First-principles data

DFT (r2SCAN) run on SrIrAl₄Si₂ [#123] finished: unscreened free-carrier plasma energy ħω_p = 3.45 eV, lowest of the three principal unscreened plasma energies = 2.94 eV, lowest bulk plasmon energy = 15.93 eV, solar absorptance of an opaque sample = 49 %, T_vis of a 10 nm film = 23 %, width of the hyperbolic frequency range = 0.00 eV
DFT (r2SCAN) run on Rb₂TiTeO₆ [#146] finished: zz component of the Ti electric-field-gradient tensor in its principal axis system = 0.49 ×10²¹ V/m², titanium electric field gradient (EFG) asymmetry parameter = 0.00, modulus of the titanium nuclear quadrupole coupling e²Qq/h = 2.95 MHz, highest ν_NQR(Ti) = 0.631 MHz, zz component of the Te electric-field-gradient tensor in its principal axis system = -1.05 ×10²¹ V/m², tellurium electric field gradient (EFG) asymmetry parameter = 0.00
DFT (r2SCAN) run on Ta₂VRh [#123] finished: net magnetic moment μ = 0.1 μB per atom
DFT (r2SCAN) run on Mg2GaAl [P4/mmm] finished: elastic shear modulus = 33.8 GPa, Young's modulus = 84.7 GPa, Poisson ratio (ν) = 0.25, volumetric mass density = 3.25 g/cm³, modulus of hydrostatic compression = 57.1 GPa, elastic anisotropy index Aᵁ = 0.05
r²SCAN+rVV10 run on ordered BaSe₀.₅S₀.₅ [#166] finished: hydrostatic pressure coefficient of the energy gap = -35.8 meV/GPa, computed volume deformation potential of the band gap a_V = 1.56 eV, computed derivative of the smallest direct gap with respect to ln V = 2.05 eV, modulus of hydrostatic compression = 43.5 GPa
DFT (r2SCAN) run on FeCu₄ZnAl₂ [#123] finished: reflectance dip wavelength = 590 nm, reflectance at the dip minimum = 48 %
r²SCAN+rVV10 run on Ba₄RhSe [#12] finished: plasma energy ħω_p = 1.56 eV, r.m.s. Fermi speed = 2.82 ×10⁵ m/s, ρ·λ = 60.8 ×10⁻¹⁶ Ω m², plasma frequency along the direction where it is lowest = 1.51 eV, maximum plasma energy ħω_p = 1.61 eV, ρλ along the most favorable axis = 57.7 ×10⁻¹⁶ Ω m²
r²SCAN+U+rVV10 run on Rb6MnCl8 [Fm-3m] finished: volume per atom = 35 Å^3/atom
DFT (r2SCAN) run on TiFeSi₂ [#55] finished: ρλ along the worst axis = 64.1 ×10⁻¹⁶ Ω m²
DFT (r2SCAN) run on BaZn3 [Pmmn] finished: unscreened free-carrier plasma energy ħω_p = 4.37 eV, lowest of the three principal unscreened plasma energies = 1.99 eV, lowest bulk plasmon energy = 9.38 eV, plasmonic figure of merit −ε′/ε″ at 633 nm = 0.48, solar absorptance of an opaque sample = 38 %, T_vis of a 10 nm film = 40 %
hybrid DFT (HSE06) run on Ti3NSe [Cmcm] finished: computed energy band gap = 0.0 eV
DFT (r2SCAN) run on NaRh₂(P₂O₇)₂ [#2] finished: mean atoms-in-molecules (AIM) basin volume for Na = 9.8 Å3, mean atoms-in-molecules (AIM) basin volume for Rh = 11.1 Å3, mean atoms-in-molecules (AIM) basin volume for P = 2.8 Å3, mean atoms-in-molecules (AIM) basin volume for O = 14.6 Å3
DFT (r2SCAN) run on Pr3Os4Ge13 [Pm-3n] finished: Pr 5d partial density of states at the Fermi level per eV per Pr atom = 0.36, Os 5d partial density of states at the Fermi level per eV per Os atom = 0.66, Ge 4s partial density of states at the Fermi level per eV per Ge atom = 0.035, Ge 4p partial density of states at the Fermi level per eV per Ge atom = 0.30
r²SCAN+rVV10 shifted to the HSE06 gap run on C₃₆H₃₄N₄O₄ [#2] finished: refractive index in the long-wavelength limit = 1.88, ε_∞ = 3.53, index of refraction n for 589 nm light = 2.52, long-wavelength Δn = 0.518, Δn(589 nm) = 1.863, lowest photon energy with direct absorption coefficient α_dir ≥ 1 μm⁻¹ = 2.12 eV
DFT (r2SCAN) run on CaCo₃ [#166] finished: D(E_F) = 0.53 per eV per atom
r²SCAN+rVV10 run on C5H5BBrF4N [C2/c] finished: modulus of the nitrogen nuclear quadrupole coupling e²Qq/h = 0.956 MHz, highest ν_NQR(N) = 0.853 MHz, zz component of the Br electric-field-gradient tensor in its principal axis system = 76.4 ×10²¹ V/m², bromine electric field gradient (EFG) asymmetry parameter = 0.13, modulus of the bromine nuclear quadrupole coupling e²Qq/h = 570 MHz, highest ν_NQR(Br) = 286 MHz
DFT (r2SCAN) run on FeNi₂ [#12] finished: zz component of the Fe electric-field-gradient tensor in its principal axis system = -2.76 ×10²¹ V/m², iron electric field gradient (EFG) asymmetry parameter = 0.01
DFT (r2SCAN) run on La₂MnRhSi₄ [#38] finished: paramagnetic Curie temperature θ_p = -358 K, maximum spin wave speed c_max = 35 km/s
r²SCAN+rVV10 run on La₃Te₂S [#164] finished: D(E_F) = 0.66 per eV per atom
DFT (r2SCAN) run on Pt₆AuZn₅ [#71] finished: absorptive part ε_2 of the interband dielectric function averaged from 800 to 2500 nm = 26
DFT (r2SCAN) run on ScCoSn₃ [#65] finished: volume per atom = 22 Å^3/atom
DFT (r2SCAN) run on La₃Y₂Ir₂ [#12] finished: colour parameter L* = 76, CIELAB a* = 2, CIELAB yellow-blue coordinate b* = 6, metric chroma C*_ab = 6
hybrid DFT (HSE06) run on MoOF [#156] finished: computed energy band gap = 3.0 eV
DFT (r2SCAN) run on Mg₄PdZn [#97] finished: interband part of Im ε(ω) at a photon energy of 3 eV = 5.7, interband part of Im ε(ω) at a photon energy of 5 eV = 2.6